{"compound": "AlN (space group P63mc) doped with 1.3×10²¹ cm⁻³ Si (2.78% of the Al sublattice)", "system": "periodic array of neutral dopants, at the undoped r2SCAN lattice, site symmetry m", "method": "DFT-r2SCAN", "remark": "not checked against measurements; another form is close in energy, and other methods may prefer it", "average relative lattice constant change expected on relaxing the supercell [%]": -0.051, "eigenstrain along the c axis [%]": 0.244, "lattice strain perpendicular to the c axis upon cell relaxation [%]": -0.199, "doping-induced linear strain coefficient β (ε = βN) [Å³]": -0.38, "computed shift in band-gap energy when only the dopants' lattice strain is included [eV]": 0.038}
{"compound": "single Ni adatom on monolayer WS2", "method": "r2SCAN+rVV10", "remark": "this method missed its lab check on barriers", "hopping diffusion barrier E_hop along the lowest-barrier direction [eV]": 0.977}
{"compound": "decomposition of adsorbed (CH3)2NNH2 to adsorbed N(CH3)2 and adsorbed NH2 on Mo(110) with 5.3 preadsorbed I atoms per nm²", "system": "surface cell area 1.12 nm²", "method": "RPBE//rev-vdW-DF2", "remark": "the barrier may be too high, as the path starts above the reactants' lowest state; the layer rearranges into a higher form than its reference, and a lower one may exist; any barrier to entering the layer is left out", "TS energy vs. gas-phase reactant [eV]": 1.47}
{"compound": "acetylacetone (enol) adsorbed on diamond(111), with one H on each top C atom", "system": "coverage 1.14 per nm², intact", "method": "ωB97M-V//r2SCAN+rVV10", "remark": "not checked against measurements", "adsorption energy E_ads (negative = exothermic) [eV]": -0.63}
{"compound": "α-cristobalite SiO2(101) with 4.9 single silanols per nm²", "system": "reaction Ga-O-H* + Zr(NMe2)4 → Ga-O-Zr(NMe2)3* + HNMe2 (next cycle's ligand exchange; following O-H* + GaMe3 → O-GaMe2* + CH4 and then O-GaMe2* + H2O → O-GaMe(OH)* + CH4 and then O-GaMe(OH)* + H2O → O-Ga(OH)2* + CH4; the grafted Ga is bonded to one O and one OH of the surface), 1.63 nm² cell", "method": "transition-state theory on HSE06-D3(BJ)//r2SCAN+rVV10", "remark": "r2SCAN+rVV10 missed its lab check on barriers; a lower path may exist; other bonds change too; the products lie above the transition state; the starting surface has a lower form", "log10(k/s⁻¹) from the adsorbed state at 100 °C": 6.0, "log10(k/s⁻¹) from the adsorbed state at 200 °C": 7.5, "log10(k/s⁻¹) from the adsorbed state at 300 °C": 8.5, "log10(k/s⁻¹) from the adsorbed state at 400 °C": 9.2}
{"compound": "short-circuited Mo(110)/Pca2_1-HfO2(001)/Mo(110) heterostructure", "system": "8 cation planes thick, bcc Mo strained to fit the film, abrupt single-domain model, polarization counted from cubic fluorite, with 1/2 O removed and 1/2 N added for each outermost cation at its top interface, at the top electrode", "method": "PBEsol on r2SCAN+rVV10 geometries", "remark": "the same calculation in r2SCAN+rVV10 missed its lab check; includes any change in the interface's bonding", "ferroelectric modulation of the electron barrier height (polarisation away from minus towards the electrode) [eV]": 0.49}
{"compound": "zinc-blende boron nitride", "system": "Cr atom occupying a B lattice site (Cr_B), net spin moment: 2 μB for charge +1, 3 μB for charge 0", "method": "DD-r2SCAN", "remark": "such values missed their lab check", "vertical optical emission energy, conduction band to defect, charge +1 before capture [eV]": 2.91, "vertical photoionization energy for electron emission from charge state 0 [eV]": 4.31, "classical (Franck-Condon) emission energy for radiative hole capture at charge 0 [eV]": 2.37, "vertical optical ionization energy, hole to the valence band, initial charge state +1 [eV]": 3.77}
{"compound": "5-fold site on the GaF3(01-12) surface", "system": "reaction Ga* + F* + CH3SH(g) → Ga(SCH3)* + HF(g) at a top Ga atom (originally bonded to 5 F), 2.01 nm² surface cell", "method": "HSE06-D3(BJ)//r2SCAN+rVV10", "remark": "not checked against measurements", "energy change on ligand uptake [eV]": -0.34}
{"compound": "gold dialuminide", "space_group": "Fm-3m", "system": "unsupported 0.64-nm-thick nanosheet with (110) faces, made, 3-layer slab", "method": "DFT-r2SCAN", "remark": "this method missed its lab check on elements' work functions", "electron work function [eV]": 4.65}
{"compound": "adsorbate-free Ta (110) facet", "system": "C atom (in C10H8Mg; bonded to 2 C and Mg, and to 3 Ta of the surface; one of 2 alike) of reacted MgCp2 (split into C10H8Mg (on Ta) and 2 × H (on Ta)), adsorption density 0.81 nm⁻²", "method": "RPBE ΔSCF on r2SCAN+rVV10 geometries", "remark": "its lab check passed, but had no case like this; other products may be lower", "C 1s core-level binding energy (CLBE, Fermi-level reference, aligned to one measured peak) [eV]": 283.73}
{"compound": "Cd-alloyed rock-salt MgO containing 8 Cd in place of Mg per 16 formula units", "system": "space group P1, single quasi-random configuration, relaxed stress-free cell, referred to pseudocubic axes a ≤ b ≤ c", "method": "PBEsol on r2SCAN+rVV10 geometries", "remark": "not checked against measurements", "average Born effective charge of Cd along the a axis [e]": 2.31, "average Born dynamical charge of Cd along b [e]": 2.31, "site-averaged BEC of Cd along c [e]": 2.30, "average Born effective charge of Mg along the a axis [e]": 2.15, "average Born dynamical charge of Mg along b [e]": 2.15, "site-averaged BEC of Mg along c [e]": 2.17}
{"compound": "amorphous ternary oxide containing indium and gallium in a mole ratio of 1 to 5", "system": "O atom (bonded to 2 In and 2 Ga at 1.93 to 2.24 Å), non-defective cell, melt-quench realization 8", "method": "HSE06 on r2SCAN geometries", "remark": "such values missed their lab check; a learned potential made the glass", "oxygen-17 quadrupolar coupling C_Q [MHz]": -1.90}
{"compound": "CHCCHCHCHCC* + O* → CCCHCHCHCC* + OH* step on the (100) surface of Rh", "method": "rev-vdW-DF2", "C-H separation at the saddle point for the dissociating bond [Å]": 1.37, "H···O distance in the TS geometry (bond making) [Å]": 1.35, "modulus of the imaginary harmonic frequency of the transition structure on a rigid slab [1/cm]": 1704, "transition-state net Bader charge of the adsorbate [e]": -1.45, "ZPVE correction to the forward barrier height [eV]": -0.13}
{"compound": "hydroxylated α-Al2O3(0001), with 15.3 bridging OH per nm²", "system": "band of the Al-O stretch of OH bonded to two Al (3 modes per cell) at the reacting site after the step O-SiMe3* + Al2Me6 → O-Al2Me5* + SiMe4 (earlier: SiMe3(NMe2) binds at O-H and loses NMe2 as HNMe2), 1.4 nm² cell", "method": "rev-vdW-DF2", "remark": "the product may have lower forms", "average length of the bonds undergoing the stretching vibration [Å]": 1.827}
{"compound": "Ru2Al3", "space_group": "I4/mmm", "system": "phosphorus trapped by the aluminum vacancy, symmetry-distinct Al site of lowest energy, 5 P–Ru and 5 P–Al contacts, vacancy creation included, P via conversion of PH3 to H2, elemental Al reservoir", "method": "r2SCAN+rVV10 on rescaled r2SCAN geometries", "remark": "not checked against measurements", "dissolution energy neglecting zero-point vibrations [eV]": -0.29, "impurity solution energy after r2SCAN zero-point correction [eV]": -0.48}
{"compound": "aqueous [Pt(C2H6NO)(H2O)2]⁺", "system": "square planar, singlet, ligand bound by 1 alcohol O and 1 amine N; ligand, in any protonation state: ethanolamine", "method": "B3LYP-D4/C-PCM with no outer waters", "highest harmonic vibrational frequency [1/cm]": 3785}
{"compound": "InGaZnO4", "space_group": "P2/m", "system": "Sn on Ga's site next to a vacancy of Zn, with its cations ordered, net spin 1 μB at charge 0 and 0 μB at charge -1", "method": "DFT-r2SCAN", "remark": "one charge is never the lowest (negative U); such energies were too low in their lab check", "vertical optical emission energy, conduction band to defect, charge 0 before capture [eV]": 1.15, "vertical optical ionization energy, hole to the valence band, initial charge state 0 [eV]": 0.64}
{"compound": "amorphous ternary oxide containing indium and zinc in a mole ratio of 1 to 2", "system": "O atom (bonded to 1 In and 3 Zn; 3.45 Å from the defect) at interstitial H (charge +1; as a hydroxyl; nearest metals Zn at 2.3 Å, Zn at 2.4 Å, Zn at 2.6 Å, Zn at 2.6 Å and Zn at 2.6 Å)", "method": "DFT-r2SCAN", "remark": "not checked against measurements; a learned potential made the glass; without the cell's charged background, about 0.2 eV higher per unit of positive charge; with the core hole its sign may differ", "ΔEB(O 1s, initial state) with respect to the pristine-film O average [eV]": 0.31, "change in the atom's initial-state O 1s binding energy on introducing the defect [eV]": 0.12}
{"compound": "gallium mononitride", "system": "Ca–vacancy defect pair (Ca_Ga–V_N), charge +2, atom: Ca with 3 N at 2.22 to 2.26 Å, part of the defect", "method": "r2SCAN ΔSCF", "remark": "such values missed their lab check, which had only other elements", "Ca 2p core-level binding energy shift relative to substitutional Ca on the Ga site in charge state -1 [eV]": 2.48, "initial-state term of ΔEB(Ca 2p) (reference: Ca on the Ga site, defect charge -1) [eV]": 2.70, "final-state relaxation contribution to the Ca 2p BE shift (reference: Ca on the Ga sublattice at charge -1) [eV]": -0.22}
{"compound": "a free-standing (101) film of 6 cation layers cut from tetragonal (P42/nmc) Hf0.5Zr0.5O2", "system": "indexed on a 3.6 × 3.6 × 5.2 Å cell, Hf and Zr in alternate planes, bare, doped with 2 La for Hf and 1 O vacancy per 45 Å² cell, dopants in the middle layers", "method": "r2SCAN+rVV10", "remark": "not checked against measurements; includes the doped film's leaving its phase", "average change in bond vectors upon doping, cation layer 1 counted inward from the surface, mean over both sides [Å]": 0.52, "average change in bond vectors upon doping, cation layer 2 counted inward from the surface, mean over both sides [Å]": 0.52, "average change in bond vectors upon doping, cation layer 3 counted inward from the surface, mean over both sides [Å]": 0.52}
{"compound": "a-InGaZnO (In:Ga:Zn = 1:1:2)", "system": "O atom (neighbours Ga at 1.79 Å (which has 4 O), Zn at 1.97 Å (4 O), In at 2.06 Å (5 O); 2.7 Å from the defect) at an O vacancy (charge +2; the missing O was bonded to 2 Ga and 1 Zn; nearest metals Zn at 2.6 Å, Ga at 2.9 Å, Ga at 3.0 Å, Zn at 3.1 Å and Zn at 3.2 Å), spectral broadening 1 eV, measured ZnO peak used as the energy calibration standard", "method": "r2SCAN with half a core hole", "remark": "such values missed their lab check; a learned potential made the glass; includes a lasting rearrangement of the glass", "O K-edge XANES onset energy at σ = 0.25 Mb [eV]": 531.87, "center of gravity of the O K-edge absorption from 528 to 548 eV [eV]": 538.73, "oxygen K-edge absorption peak energy (1st of 3 peaks) [eV]": 535.7, "absorption peak position E_peak at the O K edge (peak 2 of 3) [eV]": 543.2, "energy of the 3rd of 3 absorption maxima at the oxygen K edge [eV]": 546.7}
{"compound": "amorphous In2O3", "system": "O atom (neighbours In at 2.01 Å (which has 6 O), In at 2.05 Å (6 O), In at 2.11 Å (6 O)), defect-free, quenched sample 7, 1 eV broadening, energy scale calibrated to ZnO's measured peak", "method": "r2SCAN with a full core hole", "remark": "such values missed their lab check; a learned potential made the glass", "O K-edge XANES onset energy at σ = 0.25 Mb [eV]": 531.40, "center of gravity of the O K-edge absorption from 528 to 548 eV [eV]": 538.37, "oxygen K-edge absorption peak energy (1st of 4 peaks) [eV]": 533.8, "absorption peak position E_peak at the O K edge (peak 2 of 4) [eV]": 536.6, "energy of the 3rd of 4 absorption maxima at the oxygen K edge [eV]": 539.5, "position of the 4th of 4 absorption peaks at the O K edge [eV]": 542.6}
{"compound": "zinc-blende ZnSe", "space_group": "F-43m", "system": "vacancy of Zn next to a vacancy of Zn, in its lowest form at each charge", "method": "DFT-HSE06", "remark": "the pair may not be bound; not checked against measurements", "lowest principal elastic dipole moment at charge -3 and EF = Ev (positive sign: defect expands the lattice) [eV]": -9.1, "elastic dipole P_mid (intermediate eigenvalue, positive for outward expansion of the crystal), charge -3, EF = VBM [eV]": -6.5, "elastic dipole tensor, max. principal value (q = -3, EF at VBM, > 0 for expansion) [eV]": -5.5}
{"compound": "hydroxylated monoclinic HfO2(-111) slab carrying 2.3 bridging and 2.3 terminal OH groups per square nanometer", "system": "band of the bend of OH bonded to two Hf (the lower in wavenumber of 2 such; 2 modes per cell) at the reacting site before the step O-H* + MoF6 → O-MoF5* + HF, cell area 1.3 nm²", "method": "r2SCAN+rVV10", "remark": "such values missed their lab check in r2SCAN+rVV10; other bonds also changed, which the equation doesn't show", "ω_harm (intensity-weighted mean) [1/cm]": 938, "harmonic wavenumber after deuteration (H → D) [1/cm]": 682}
{"compound": "loss of one H atom from adsorbed CH3CH2CH3 to the surface, forming CH3CH2CH2* and H*, on Al-terminated Ni2Al3(10-11)", "method": "r2SCAN+rVV10//rev-vdW-DF2", "remark": "not checked against measurements", "reaction energy with each species adsorbed separately [eV]": -0.49}
{"compound": "rutile tin(IV) oxide", "system": "Fe_i diffusion, path: the lowest for long-range travel along one line, charge +3", "method": "DFT-r2SCAN", "remark": "not checked against measurements", "E_mig [eV]": 0.19, "ΔVm (> 0 if the migration barrier rises under compression) [Å³]": 1.9}
{"compound": "TiO2 in the rutile structure with Ti partially replaced by Sr and Ta (1 and 2, respectively, in 16 formula units)", "system": "stress-free P1 cell, most stable atomic arrangement found, axes from the ideal rutile unit cell (a ≤ b)", "method": "PBEsol on r2SCAN+rVV10 geometries", "remark": "not checked against measurements; the rutile cell can't hold a distortion that may lower it", "average Born effective charge of Ta along the a axis [e]": 7.53, "average Born dynamical charge of Ta along b [e]": 7.77, "site-averaged BEC of Ta along c [e]": 8.19, "average Born effective charge of O along the a axis [e]": -2.95, "average Born dynamical charge of O along b [e]": -2.97, "site-averaged BEC of O along c [e]": -3.50}
{"compound": "the aqueous cleavage of the Si-Si bond of SiH(SiH3)F-SiH3 (a cluster model of silicon) by acid hydrolysis with H3O⁺", "system": "3 further explicit waters, etchant at 1 mol/L, associative path", "method": "ωB97M-V/SMD//B3LYP-D4", "remark": "this method missed its lab check; no saddle was found, so a constrained structure stands in for it; probably too high, as the hydronium must stay beside the bond", "G(TS1) − G(separated reactants) for Si–O formation at 25 °C [kJ mol⁻¹]": 71.8}
{"compound": "V2AlC", "space_group": "P63/mmc", "system": "Be on V's site", "method": "RPBE on r2SCAN geometries", "remark": "not checked against measurements", "solution energy of Be relative to bulk Be and bulk V [eV]": 1.94}
{"compound": "non-crystalline HfO2 layer over a non-crystalline InGaZn4O7 underlayer", "system": "In atom (bonded to 1 H at 1.80 Å and 4 O at 2.11 to 2.17 Å; bonded to the added H; 1.8 Å into the amorphous InGaZn4O7 from the interface) at an O vacancy with added 2 H (charge +2; 1.4 Å into the amorphous InGaZn4O7 from the interface) in a stack", "method": "PBEsol ΔSCF on HSE06 geometries", "remark": "atoms' shifts narrowly missed their lab check; one small model of the interface; includes a wider rearrangement of the stack; atoms move off their sites", "In 3d core-level shift with respect to the mean binding energy in the interior of a-InGaZn4O7 without the defect [eV]": -0.19, "initial-state component of the In 3d binding-energy shift, referenced to the average peak position inside the pristine a-InGaZn4O7 [eV]": -0.08, "final-state contribution to the In 3d core-level shift relative to the mean line inside defect-free amorphous InGaZn4O7 [eV]": -0.11}
{"compound": "Be-doped tetragonal (P42/nmc) HfO2 with Be on 3.12% of cation sites and compensating vacancies on 1.56% of O sites", "system": "epitaxially strained to the (111) plane of the polar phase at -2% biaxial strain, in its own lowest-energy orientation, single Hf31BeO63 SQS", "method": "DFT-PBEsol", "remark": "the same calculation in r2SCAN+rVV10 missed its lab check; the tetragonal cell is distorted, and is tetragonal only on average", "energy above the polar Pca2_1 film [meV per formula unit]": -5.8}
{"compound": "monoclinic β polymorph of Ga2O3 (C2/m) with Ga-site Se doping (site fraction 4.17%, dopant density 1.6×10²¹/cm³)", "system": "dopants: neutral and periodic, site neighbors: 4 O, lattice: undoped r2SCAN, site symmetry: m, SOC: off", "method": "DFT-r2SCAN", "remark": "not checked against measurements; another form is close in energy, and other methods may prefer it", "computed mean energy of the second-lowest majority-spin in-gap impurity band relative to the VBM [eV]": 1.79, "computed lower edge of the second-lowest majority-spin in-gap impurity band relative to the valence band maximum [eV]": 1.75, "computed upper edge of the second-lowest majority-spin in-gap impurity band relative to the VBM [eV]": 1.82, "band filling of the second-lowest majority-channel impurity band inside the gap [%]": 100, "percentage of the second-lowest majority-spin gap impurity band residing on the Se atom [%]": 46, "projection of the second-lowest majority-spin in-gap impurity band onto the atoms adjacent to Se [%]": 39}